First-principles data

Formula & Symmetry & Theory & Density of states within about 0.4 eV of the Fermi energy [states/eV per atom] \\
\hline
Ta4WRu3 & I4/mmm & r²SCAN+D3(BJ)+SOC & 0.801 \\